DFT results

B4C (boron carbide) (Cm) by DFT (r2SCAN) -> calculated density 2.54 g cm⁻³, E_compound − E_competing phases -42 meV/atom, cohesive energy 6.60 eV/atom [observed: B4C (R-3m): density 2.5 g/cm³ (fibre), cohesive energy 3020 kJ/mol]